Crystal & System & Functional & Remark & BDE at 0 K [eV] \\
\hline
gas-phase dissociation ReMe → Re + CH3 & - & PBE0-D3(BJ)//ωB97X-D3(BJ) & not checked against measurements & 2.19 \\
reaction CaH(g) → Ca(g) + H(g) & - & PBE0-D3(BJ)//ωB97X-D3(BJ) & not checked against measurements & 1.79 \\
H atom loss from gaseous Si(O)HBr to form SiOBr & - & PBE0-D3(BJ)//ωB97X-D3(BJ) & not checked against measurements & 3.30 \\
O atom loss from gaseous RuO2F2 to form RuOF2 & - & CCSD(T)//ωB97X-D3(BJ) & not checked against measurements; some of this molecule's thresholds have a large triples correction & 3.69 \\
gas-phase dissociation AlCl3(SMe2) → AlCl2(SMe2) + Cl & - & r²SCAN-D4//ωB97X-D3(BJ) & not checked against measurements & 5.15 \\
the gas-phase dissociation AsH2Cl → AsH2 + Cl & - & r²SCAN-D4//ωB97X-D3(BJ) & not checked against measurements & 3.11 \\
the gas-phase dissociation SeO2Cl2 → SeO2Cl + Cl & - & ωB97M-V//ωB97X-D3(BJ) & not checked against measurements & 1.99 \\
gas-phase dissociation GeHEt → GeH + C2H5 & - & B2GP-PLYP-D3(BJ)//ωB97X-D3(BJ) & not checked against measurements & 2.51 \\
Br atom loss from gaseous RuBr3 to form RuBr2 & - & B2GP-PLYP-D3(BJ)//ωB97X-D3(BJ) & not checked against measurements & 2.10 \\
gas-phase dissociation InH(NMe3) → InH + NMe3 & - & B2GP-PLYP-D3(BJ)//ωB97X-D3(BJ) & not checked against measurements & 0.60 \\
the gas-phase dissociation SiI(NMe2) → SiI + NMe2 & - & B2GP-PLYP-D3(BJ)//ωB97X-D3(BJ) & not checked against measurements & 3.93 \\
the gas-phase dissociation SiF3(O2CH) → SiF2(O2CH) + F & - & PBE0-D3(BJ)//ωB97X-D3(BJ) & not checked against measurements & 6.56 \\
H atom loss from gaseous GaH2(PH3) to form GaH(PH3) & - & CCSD(T)//ωB97X-D3(BJ) & not checked against measurements & 1.91 \\
the gas-phase dissociation NiH → Ni + H & - & CCSD(T)//ωB97X-D3(BJ) & not checked against measurements & 2.88 \\
I atom loss from gaseous SnHI2 to form SnHI & - & PBE0-D3(BJ)//ωB97X-D3(BJ) & not checked against measurements & 1.50 \\
gas-phase dissociation AlCl2(Me-amd) → AlCl(Me-amd) + Cl & Me-amd: N,N'-dimethylacetamidinato & ωB97M-V//ωB97X-D3(BJ) & not checked against measurements & 5.46 \\
O atom loss from gaseous IrO2Cl2 to form IrOCl2 & - & ωB97M-V//ωB97X-D3(BJ) & not checked against measurements & 2.89 \\
the gas-phase dissociation Si(OH)(OEt) → Si(OH) + OEt & - & CCSD(T)//ωB97X-D3(BJ) & not checked against measurements; a structure keeps a stray imaginary mode & 4.86 \\
F atom loss from gaseous SeF3 to form SeF2 & - & ωB97M-V//ωB97X-D3(BJ) & not checked against measurements & 2.66 \\
I atom loss from gaseous CoI2 to form CoI & - & B2GP-PLYP-D3(BJ)//ωB97X-D3(BJ) & not checked against measurements; includes a large, rough spin-orbit shift & 2.60 \\
the gas-phase dissociation MoSCl4 → MoSCl3 + Cl & - & CCSD(T)//ωB97X-D3(BJ) & not checked against measurements; some of this molecule's thresholds have a large triples correction & 2.16 \\
H atom loss from gaseous WHCl4 to form WCl4 & - & B2GP-PLYP-D3(BJ)//ωB97X-D3(BJ) & not checked against measurements & 1.88 \\
gas-phase dissociation ZnHMe → ZnMe + H & - & PBE0-D3(BJ)//ωB97X-D3(BJ) & not checked against measurements & 3.23 \\
the gas-phase dissociation TiCp(OMe) → TiCp + OCH3 & - & ωB97M-V//ωB97X-D3(BJ) & not checked against measurements; a ground state's spin is unsure & 4.99 \\
the gas-phase dissociation RuBr2(CO) → RuBr(CO) + Br & - & r²SCAN-D4//ωB97X-D3(BJ) & not checked against measurements; a ground state's spin is unsure & 3.20 \\
H atom loss from gaseous SiH3I to form SiH2I & - & CCSD(T)//ωB97X-D3(BJ) & not checked against measurements & 3.81 \\
gas-phase dissociation Si(CH2SiMe3)Cl3 → Si(CH2SiMe3)Cl2 + Cl & - & r²SCAN-D4//ωB97X-D3(BJ) & not checked against measurements & 4.65 \\
gas-phase dissociation CuCp(SMe2) → CuCp + Me2S & - & PBE0-D3(BJ)//ωB97X-D3(BJ) & not checked against measurements & 1.68 \\
the gas-phase dissociation InI → In + I & - & PBE0-D3(BJ)//ωB97X-D3(BJ) & not checked against measurements & 3.24 \\
Cl atom loss from gaseous HfHCl2 to form HfHCl & - & ωB97M-V//ωB97X-D3(BJ) & not checked against measurements; spin-contaminated & 5.30 \\
F atom loss from gaseous HfFCl to form HfCl & - & B2GP-PLYP-D3(BJ)//ωB97X-D3(BJ) & not checked against measurements; spin-contaminated & 6.85 \\
gas-phase dissociation Si(NMe2)3(NEtMe) → Si(NMe2)3 + NEtMe & - & PBE0-D3(BJ)//ωB97X-D3(BJ) & not checked against measurements & 3.98 \\